Calculated properties

Compound & Space group & Case & Theory & Mean distance to the nearest neighbour [Å] & Height between the outermost atoms [Å] & Lattice constant a [Å] & Lattice constant b [Å] \\
\hline
WMoTe4 & Cm, No. 8 & two-dimensional (2D) nanosheet, 1-layer-thick film & PBE+D3(BJ) & 2.722 & 3.644 & 3.506 & 6.074 \\